hybrid DFT (HSE06) gives orthorhombic perovskite VScO3 (remark: with a line 85% as strong at 508 cm⁻¹) a HSE06 frequency of the most intense IR mode of 426 cm^-1.
hybrid DFT (HSE06) gives CoBa2Si2O7 (space group #113) (remark: with a line 90% as strong at 979 cm⁻¹) a HSE06 frequency of the most intense IR mode of 884 cm^-1.
hybrid DFT (HSE06) predicts that cubic perovskite MgAgF3 (remark: with a line 97% as strong at 500 cm⁻¹) has a HSE06 frequency of the most intense IR mode of 273 cm^-1.
HSE06+D3 gives CaOHI (space group #186) (remark: with a line 86% as strong at 300 cm⁻¹) a HSE06 frequency of the most intense IR mode of 690 cm^-1.
hybrid DFT (HSE06) gives MnBa2Si2O7 (space group #113) (remark: with a line 95% as strong at 979 cm⁻¹) a HSE06 frequency of the most intense IR mode of 894 cm^-1.
hybrid DFT (HSE06) predicts that Ca3Ti2O7 (space group Cmc21) (remark: with a line 98% as strong at 125 cm⁻¹) has a HSE06 frequency of the most intense IR mode of 348 cm^-1.
hybrid DFT (HSE06) gives triclinic copper(II) tungstate (remark: with a line 91% as strong at 550 cm⁻¹) a HSE06 frequency of the most intense IR mode of 781 cm^-1.
hybrid DFT (HSE06) predicts that GaInZnCu2Se5 (space group #20) has a HSE06 frequency of the most intense IR mode of 216 cm^-1, a HSE06 integrated intensity of the strongest infrared band of 253 km/mol per formula unit, a summed intensity of all IR-active modes per unit volume with the HSE06 hybrid functional of 6.54 km/mol per Å³, a HSE06 intensity of the strongest IR band as a share of the total IR intensity of 17 % and an ω_max(Γ) in HSE06 without LO-TO splitting of 249 cm^-1.
hybrid DFT (HSE06) predicts that CuGd3O6 (space group #206) has a HSE06 frequency of the most intense IR mode of 258 cm^-1, a HSE06 integrated intensity of the strongest infrared band of 2354 km/mol per formula unit, a summed intensity of all IR-active modes per unit volume with the HSE06 hybrid functional of 62.33 km/mol per Å³, a HSE06 intensity of the strongest IR band as a share of the total IR intensity of 26 % and an ω_max(Γ) in HSE06 without LO-TO splitting of 560 cm^-1.
hybrid DFT (HSE06) predicts that Ca2Cu(PO4)2 (space group C2/m) (remark: relaxed again into space group P-1, with a line 84% as strong at 1051 cm⁻¹) has a HSE06 frequency of the most intense IR mode of 1005 cm^-1.